First-principles data

According to r2SCAN+rVV10, Pt4SSe5Te2 (Pm) (remark: doubtful) has a D(E) averaged from about 0.4 eV below to about 0.4 eV above E_F of 0.254 states/eV per atom.
At the HISS level, MgPb₂S₂Se (P-3m1) shows an electron effective mass m* of 0.28 m₀.
According to DFT (LDA), the cadmium sulfide (11-20) surface (R3m) (8.2 Å thick film) (remark: doubtful: it includes the strain energy of another functional's geometry) has a surface formation energy of 0.48 J m-2.
According to DFT-r2SCAN, the Ba₂MgAu (11-20) surface (R3m) (19.0 Å thick film) has an electron work function of 2.65 eV.
According to DFT (LDA), a Cl atom occupying a S lattice site in a sheet of strontium dithionate (25% Cl-doped) (remark: doubtful) has an E_vac − E_CBM of 5.66 eV.
According to DFT-HSE06, the (010) surface of TiTaMo4 (Cmmm) (14.3 Å film) has a calculated band gap of 0.00 eV.
According to SOGGA, Ru substituting for Co in Ti2CoAl3 (P63/mmc) (16.7% Ru) has a D(E) averaged from about 0.4 eV below to about 0.4 eV above E_F of 0.974 states/eV per atom, a DOS spin polarization near E_F of 2.40 %, a net spin magnetic moment per cell of 8.542 Bohr magnetons and a largest local spin magnetic moment μ_spin of 0.428 Bohr magnetons.
According to HSE03, HfMn2 (P63/mmc) has a D(E) averaged from about 0.4 eV below to about 0.4 eV above E_F of 0.625 states/eV per atom, a DOS spin polarization near E_F of -10.43 % and a largest local spin magnetic moment μ_spin of 2.973 Bohr magnetons.
At the DFT (LDA) level, a neutral H interstitial in CaBi2O6 (P42/mnm) (36-atom cell) shows a calculated energy gap between occupied and unoccupied states of 0.000 eV.
According to DFT-r2SCAN, a neutral Ru vacancy (next to 4 Rh and 8 Ru) in Ru2RhPt (P4mm) (32-atom cell) has an average outward relaxation of the first-neighbor shell around the defect of -0.036 Å and a greatest distance moved by any host atom of 0.060 Å.
At the DFT-PBEsol level, Ti6N (P-31m) shows an average volume per atom of 14.9 Å³/atom.
According to PET-MAD-S 1.6 (machine-learned potential), CaSn₂Bi₂ (Cmcm) (remark: doubtful: it relaxed to a cell whose proportions differ from the given one's by over 8%) has an E_form of -0.26 eV atom⁻¹.
According to rev-vdW-DF2, the neutral Se vacancy (site 2 of 6) in TiHfTaSe₆ (P3m1) (supercell size: 36 atoms) has a D(E) averaged from about 0.4 eV below to about 0.4 eV above E_F of 0.468 states/eV per atom.
According to BEEF-vdW, the Ru₃CoNi₂ (010) surface (Cm) (3.9 Å thick film) has a magnetic moment per atom of 0.48 μB/atom.
At the DFT-HSE06 level, Zr₁₀AlSnSb₄ (I422) shows a compression modulus of 120 GPa.
According to HSE12s, Co2PdAl3 (P4/mmm) has a D(E) averaged from about 0.2 eV below to about 0.2 eV above E_F of 0.159 states/eV per atom.